Calculated properties

crystal; case; functional; result
Be-doped m-Hf0.5Zr0.5O2 (P21/c), 3.12 cat% Be, with 1.56% compensating O vacancies; clamped to the polar phase's (001) plane at +2% biaxial strain, in its own lowest orientation, one quasi-random Zr16Hf15BeO63 cell; r²SCAN+rVV10; "volume per cation site 34.75 Å³; mean in-plane stress (positive if tensile) -0.1 GPa"
tetragonal ZrO2:Ca,W (P42/nmc, 6.25% Ca and 6.25% W relative to all cations); stress-free, one quasi-random Zr28Ca2W2O64 cell; r²SCAN+rVV10; volume per cation site 34.01 Å³